hexagonal MnNiGe, biaxially strained by -1% in the (0001) plane
functional: DFT-PBE
out-of-plane strain normal to (0001): 0.518 %

ordered Ga0.2Al0.8P (R3m, #160), biaxially strained by +1% in the (0001) plane
functional: DFT-PBEsol
out-of-plane strain normal to (0001): -0.535 %

ordered Sn0.5Ge0.5 (R3m, #160), biaxially strained by +3% in the (0001) plane
functional: DFT-PBEsol
out-of-plane strain normal to (0001): -1.716 %

Bi2TeI (R-3m), +0.75% biaxial strain in the (0001) plane
functional: PBE+D3(BJ)
out-of-plane strain normal to (0001): -0.926 %

YSc (P-6m2, #187), biaxially strained by -2.4% in the (0001) plane
functional: DFT-PBEsol
out-of-plane strain normal to (0001): 1.426 %

3R-CaSi2 (R-3m, #166), biaxially strained by +1.2% in the (0001) plane
functional: DFT-PBEsol
out-of-plane strain normal to (0001): -0.477 %

B2NP (R3m, #160), biaxially strained by +2% in the (0001) plane
functional: DFT-PBE
out-of-plane strain normal to (0001): -0.455 %

ordered In0.5Ga0.5P0.5As0.5 (R3m, #160), biaxially strained by +0.75% in the (0001) plane
functional: DFT (LDA)
out-of-plane strain normal to (0001): -0.405 %

CuPt-ordered In0.5Ga0.5As (R3m, #160), biaxially strained by -1.5% in the (0001) plane
functional: DFT-PBE
out-of-plane strain normal to (0001): 0.751 %

w-BN (P63mc, #186), biaxially strained by -0.75% in the (0001) plane
functional: DFT-PBE
out-of-plane strain normal to (0001): 0.090 %

Cu3TeS3Cl (R3m, #160), biaxially strained by -1.6% in the (0001) plane
functional: DFT-PBE
out-of-plane strain normal to (0001): 1.175 %

ordered InTe0.25Se0.25S0.5 (P3m1, #156), biaxially strained by -3% in the (0001) plane
functional: PBE+D3(BJ)
out-of-plane strain normal to (0001): 2.247 %

RuCoNi (P3m1), +2% biaxial strain in the (0001) plane
functional: DFT-PBEsol
out-of-plane strain normal to (0001): -1.119 %

ordered W0.25Mo0.75Se0.5Te1.5 (P3m1, #156), biaxially strained by -1.2% in the (0001) plane
functional: r2SCAN+rVV10
out-of-plane strain normal to (0001): 0.613 %

TaWSe2Te2 (P3m1, #156), biaxially strained by +1.5% in the (0001) plane
functional: PBE+D3(BJ)
out-of-plane strain normal to (0001): -0.849 %

2H-WSe2, biaxially strained by +2% in the (0001) plane
functional: PBE+D3(BJ)
out-of-plane strain normal to (0001): -0.747 %

Ti5V2C2N5 (R3m, #160), biaxially strained by -1.5% in the (0001) plane
functional: DFT-PBE
out-of-plane strain normal to (0001): 1.020 %

TlBiSeTe (R3m, #160), biaxially strained by -1% in the (0001) plane
functional: DFT-PBEsol
out-of-plane strain normal to (0001): 1.212 %

ilmenite-type MgTiO3, biaxially strained by -1% in the (0001) plane
functional: DFT-PBE
out-of-plane strain normal to (0001): 0.652 %

rhombohedral CrBr3, biaxially strained by -1.5% in the (0001) plane
functional: rev-vdW-DF2
out-of-plane strain normal to (0001): 0.737 %

HfZr3CN3 (R3m), +2.4% biaxial strain in the (0001) plane
functional: DFT-PBE
out-of-plane strain normal to (0001): -1.656 %

ordered W0.5Mo0.5Te2 (P-6m2, #187), biaxially strained by -1.5% in the (0001) plane
functional: rev-vdW-DF2
out-of-plane strain normal to (0001): 0.765 %

1T-TaSe2, biaxially strained by -2% in the (0001) plane
functional: rev-vdW-DF2
out-of-plane strain normal to (0001): 1.301 %

TaNbMoP3 (P3m1, #156), biaxially strained by +1% in the (0001) plane
functional: DFT-PBEsol
out-of-plane strain normal to (0001): -0.762 %

Ga8N5P3 (P3m1, #156), biaxially strained by +1.5% in the (0001) plane
functional: DFT-PBE
out-of-plane strain normal to (0001): -0.815 %

Hf3TiN4 (R-3m), +1% biaxial strain in the (0001) plane
functional: DFT-PBEsol
out-of-plane strain normal to (0001): -0.858 %

Co4Al3Si (R3, #146), biaxially strained by +0.8% in the (0001) plane
functional: DFT-PBE
out-of-plane strain normal to (0001): -0.514 %

La5YO9 (R3, #146), biaxially strained by +1.2% in the (0001) plane
functional: DFT-PBE
out-of-plane strain normal to (0001): -1.410 %

LuRuB (P-62m, #189), biaxially strained by -2% in the (0001) plane
functional: DFT-PBEsol
out-of-plane strain normal to (0001): 2.230 %

CrVS4 (P-6m2, #187), biaxially strained by -0.75% in the (0001) plane
functional: PBE+D3(BJ)
out-of-plane strain normal to (0001): 0.320 %

Ti4CN3 (R-3m, #166), biaxially strained by -0.75% in the (0001) plane
functional: DFT-PBEsol
out-of-plane strain normal to (0001): 0.476 %

CoNi2Cu2 (R3m, #160), biaxially strained by +1% in the (0001) plane
functional: DFT-PBE
out-of-plane strain normal to (0001): -0.616 %